HSE06 hybrid DFT gives Zn2GeTe4 in I-42m a lattice constant a of 6.163 Å, a lattice constant c of 11.55 Å, a density of 5.402 g/cm³, a mean distance to the nearest neighbour of 2.618 Å and a shortest distance between two atoms of 2.600 Å.
AM05 predicts that Si_As (site 3 of 6) in In₂Al₅As₆Sb in R3m, rhombohedral (16.7% Si) (remark: doubtful) has a net spin moment of the cell of 0.043 μB and a largest spin moment on one atom of 0.011 μB.
DFT (PBEsol) predicts that HgGeSe(110) surface in Pmn2₁, orthorhombic (13.3 Å film) has a mean distance to the nearest neighbour of 2.668 Å, a distance between the film's outermost nuclei of 11.66 Å and a shortest distance between two atoms of 2.470 Å.
r2SCAN meta-GGA gives V_Ru⁰ (14-fold site) in Ru₂CoNi₂Al₃ in R3m, rhombohedral (32-atom cell, from the pure elements) a formation energy of 1.11 eV.